| Formula | Space group | Case | Method | Remark | Result |
|---|---|---|---|---|---|
| 4H-SiC | - | nearest-neighbor H_i–B_Si pair, 4H polytype, charge -1, spin 1/2, on the hexagonal site of Si, about C3v symmetry, nucleus: C with 4 Si at 1.88 to 1.89 Å, 3.55 Å from the atom with the most spin, mean of 3 alike | DFT-HSE06 | - | isotropic ¹³C hyperfine coupling constant 17.5 MHz; dipolar part of the ¹³C hyperfine interaction, (A∥ − A_iso)/2 0.23 MHz; integrated spin magnetization in the atom's Voronoi volume 0.003 electrons; spin-up minus spin-down s occupation in the atom's PAW sphere 0.002 electrons |
| C | Fd-3m | Mg on C's site, charge -1, spin 1/2, about C3v symmetry, nucleus: C with 4 C at 1.52 to 1.54 Å, 3.68 Å from the atom with the most spin, mean of 3 alike | r2SCAN on HSE06 geometries | in a test radical the isotropic part was over 25% off the all-electron value | isotropic ¹³C hyperfine coupling constant 7.84 MHz; dipolar part of the ¹³C hyperfine interaction, (A∥ − A_iso)/2 1.63 MHz |